{"formula": "CaPtP", "sg": "I41md", "xc": "DFT (r2SCAN)", "first-neighbor distance r(Pt–P) [angstrom]": 2.33, "first-neighbor distance r(Ca–Pt) [angstrom]": 3.08}
{"formula": "Li4Ra3As4", "sg": "Immm", "xc": "r²SCAN+rVV10", "As–As nearest-neighbor distance [angstrom]": 2.50, "first-neighbor distance r(Li–As) [angstrom]": 2.83, "first-neighbor distance r(Li–Ra) [angstrom]": 3.37, "first-neighbor distance r(Ra–As) [angstrom]": 3.39}